monoclinic Cu₂Ni₃Pt₂Rh [C2/m] | hybrid DFT (HSE06) (remark: doubtful: it includes the strain energy of another functional's geometry) | mixing enthalpy with respect to I4/mmm RhPt₂Cu₅ and I4/mmm RhPt₂Ni₅ 190.5 meV atom⁻¹
tetragonal Cu₄NiPt₂Rh [I4/mmm] | hybrid DFT (HSE06) (remark: doubtful: it includes the strain energy of another functional's geometry) | mixing enthalpy with respect to I4/mmm RhPt₂Cu₅ and I4/mmm RhPt₂Ni₅ 108.3 meV atom⁻¹